Simulation summary

rhombohedral NbCu₃S₃Se (R3m) was studied in DFT (PBEsol), where its heat of formation equals -0.60 eV atom⁻¹.
Within DFT (PBEsol), hexagonal Ni₅Fe (P6̄2m) is found to have a heat of formation of -0.04 eV atom⁻¹.
Within SCAN, rhombohedral ordered Sn₀.₇₅Ge₀.₂₅Se (R3m) (remark: doubtful: it includes the strain energy of another functional's geometry) is found to have a heat of formation of -0.30 eV atom⁻¹.
tetragonal MgSnPbSe₃ (I4mm) was studied in PET-OMAD-S (machine-learned potential), where its heat of formation equals -0.70 eV atom⁻¹.
tetragonal Ni₂Co₅Fe₂Si (P4/mmm) was studied in r2SCAN meta-GGA (remark: doubtful: it includes the strain energy of another functional's geometry), where its heat of formation equals 0.31 eV atom⁻¹.
trigonal Sn₂CuNi₈Pd (P3m1) was studied in r2SCAN+rVV10, where its heat of formation equals 0.02 eV atom⁻¹.
Within r2SCAN meta-GGA, monoclinic AuRbH₂S₂ (Pm) is found to have a heat of formation of -0.43 eV atom⁻¹.
monoclinic AuKH₂S₂ (Pm) was studied in PET-OMAD-S (machine-learned potential), where its heat of formation equals -0.37 eV atom⁻¹.
orthorhombic Zn₆Ca₂SiGe (Amm2) was studied in PET-OMat-S (machine-learned potential), where its heat of formation equals -0.32 eV atom⁻¹.
triclinic C₁₈H₁₂Br₄ (P1̄) was studied in r2SCAN+D3(BJ), where its heat of formation equals -0.03 eV atom⁻¹.
Within r2SCAN meta-GGA, Pt2NiAl4 (R-3m) is found to have a heat of formation of -0.95 eV atom⁻¹.
Within r2SCAN meta-GGA, tetragonal Cu₄MoTi₅ (P4/mmm) is found to have a heat of formation of -0.10 eV atom⁻¹.
tetragonal Co₈Ge (I4/mmm) was studied in DFT-LDA (remark: doubtful: it includes the strain energy of another functional's geometry), where its heat of formation equals -0.06 eV atom⁻¹.
B2NP (Pmma) was studied in rev-vdW-DF2, where its heat of formation equals -0.29 eV atom⁻¹.
tetragonal Ni₂Pd₂Co₄Fe₁₁Mn (I4mm) was studied in PET-OMat-S (machine-learned potential), where its heat of formation equals 0.00 eV atom⁻¹.
Within rev-vdW-DF2, monoclinic ZrHf₂Se₄Te₂ (Cm) is found to have a heat of formation of -1.18 eV atom⁻¹.
Within DFT-LDA, tetragonal AuAgB₂S₄ (I4̄) (remark: doubtful: it includes the strain energy of another functional's geometry) is found to have a heat of formation of -0.28 eV atom⁻¹.
Within HSE06 hybrid DFT, InGa3SbAs3 (P3m1) (remark: doubtful: it includes the strain energy of another functional's geometry) is found to have a heat of formation of -0.35 eV atom⁻¹.
Within r2SCAN meta-GGA, tetragonal AlZnRhIr (P4₂22) is found to have a heat of formation of -0.76 eV atom⁻¹.
MoRuIrO6 (P3m1) was studied in DFT (PBEsol), where its heat of formation equals -1.04 eV atom⁻¹.
KLiZnS2 (I-4m2) was studied in HSE06 hybrid DFT, where its heat of formation equals -1.24 eV atom⁻¹.
Within r2SCAN meta-GGA, tetragonal Al₃In₂As₄P (I4̄m2) is found to have a heat of formation of -0.53 eV atom⁻¹.
orthorhombic Ga₃Ca₄Ge (Pmm2) was studied in SevenNet-0 (machine-learned potential), where its heat of formation equals -0.55 eV atom⁻¹.
Within MACE-MPA-0 (machine-learned potential), FeCo5Ge2 (I4/mmm) is found to have a heat of formation of -0.04 eV atom⁻¹.
monoclinic RhSbSe₄ (C2/m) was studied in MACE-MPA-0 (machine-learned potential) (remark: doubtful: it includes the strain energy of another functional's geometry), where its heat of formation equals -0.30 eV atom⁻¹.
tetragonal Al₃Rh₂W (P4/mmm) was studied in RPA@PBEsol (remark: doubtful: it includes the strain energy of another functional's geometry), where its heat of formation equals -0.65 eV atom⁻¹.
Within SCAN, cubic SnGaNb₆ (Pm3̄) is found to have a heat of formation of -0.24 eV atom⁻¹.
trigonal MoTiS₂Te₂ (P3m1) was studied in SCAN (remark: doubtful: it includes the strain energy of another functional's geometry), where its heat of formation equals -0.78 eV atom⁻¹.
Within r2SCAN meta-GGA, DyMoO4 (I41/amd) (remark: doubtful: it includes the strain energy of another functional's geometry) is found to have a heat of formation of -2.78 eV atom⁻¹.
Within r2SCAN meta-GGA, TaRu4 (I4/m) is found to have a heat of formation of -0.09 eV atom⁻¹.
trigonal SnGeSi₄ (P3m1) was studied in DFT (PBEsol), where its heat of formation equals 0.09 eV atom⁻¹.
orthorhombic NiLaMg₂ (Cmcm) was studied in DFT (PBEsol), where its heat of formation equals -0.22 eV atom⁻¹.